Simulation summary

According to RPBE//rev-vdW-DF2, H2O adsorbed on the Mo(110) surface precovered with 12.5 × 10^14 CO/cm² (lateral cell area: 1.12 nm²) (remark: the same calculation in rev-vdW-DF2 missed its lab check on clean surfaces) has an adsorbate binding energy (negative = attractive) of 0.77 eV and a ΔΔE_ads vs. clean surface (positive = weaker binding) of 1.06 eV.